DFT results

| compound | system | functional | remark | share of sites most stable in charge state +1 [%] |
|---|---|---|---|---|
| interstitial H in non-crystalline In-Sn oxide of metal ratio In:Sn = 1:1 | 12 sampled sites that can trap electrons, Fermi level at the conduction band minimum | DD-PBE0 | a learned potential made the glass; not checked against measurements | 100 |